Calculated properties

Compound; Space group; Case; Functional; Remark; Result
TiAg₃Zn₁₂; P4/mmm, No. 123; -; DFT-LDA; -; average DOS within approximately ±0.4 eV of the Fermi level 0.336 states/eV per atom
FeF₂; -; thin film exposing the (001) face, about 10 Å thick, with H for the outermost F; DFT-LDA; doubtful; WF 4.54 eV
Sr4GeS5; I4; In substituting for Sr, 1 in 16; SOGGA11; doubtful: the cells may differ in a second way, such as a distortion that only some of them made, so their differences needn't come from the stated change; "computed largest eigenvalue gap in the neighborhood of the Fermi level 1.003 eV; computed HOMO-LUMO gap 0.199 eV"
GdPd₂SiGe; Cmcm, No. 63; -; SevenNet-0 (machine-learned potential); -; volume per atom 18.2 Å³ per atom
Hf₄CoAg (110) surface; P4/mmm, No. 123; 8.9 Å film; mBEEF; -; "average DOS within approximately ±0.2 eV of the Fermi level 0.815 states/eV per atom; spin polarization near the Fermi level 5.26 %; highest spin magnetic moment among all atomic sites 1.308 μ_B"
TiMoNi₂Al₄; Pmm2, No. 25; -; HSE; -; average DOS within approximately ±0.4 eV of the Fermi level 0.416 states/eV per atom
Y₂Hf₂N₃; C2/m, No. 12; -; GGA-PBEsol; -; volume per atom 14.8 Å³ per atom
Sr₂MgPd₃Ge₄; C222, No. 21; Ba-for-Sr substitution, 1 in 6; GGA-PBEsol; -; average DOS within approximately ±0.4 eV of the Fermi level 0.487 states/eV per atom
MgLaSn; I4/mmm, No. 139; neutral O interstitial defect, 30-atom cell, from the pure elements; DFT-LDA; doubtful: it includes the strain energy of another functional's geometry; ΔEf -4.79 eV
K₂TlBr₃; Immm, No. 71; -; GGA-PBEsol; -; computed VBM–CBM gap 3.47 eV
La₆SbBi₅ (010) surface; C2/m, No. 12; 20.8 Å film; rev-vdW-DF2; -; WF 3.68 eV
SrMg₅P₄; P-3m1, No. 164; -; MACE-MPA-0 (machine-learned potential); -; "shear modulus (VRH average) 24.57 GPa; VRH-averaged elastic modulus E 64.94 GPa; C11 102.7 GPa; C12 57.79 GPa; C13 32.13 GPa; C33 99.65 GPa"